- ThCr2Si2-type PrNi2As2: r²SCAN V/N 16.9 Å³ per atom
- Mg3SeO6 [R-3]: r²SCAN C11 276 GPa, C12 85.2 GPa, C13 89.0 GPa, C33 244 GPa, C44 92.9 GPa, C14 -5.9 GPa
- PaSc2Os3 [P-3m1]: r²SCAN interband part of Im ε(ω) at a photon energy of 3 eV 22, interband part of Im ε(ω) at a photon energy of 5 eV 14
- Sr3Cu4 [Cmcm]: r²SCAN width of the hyperbolic frequency range 0.00 eV, interband ε2 averaged over 800–2500 nm 43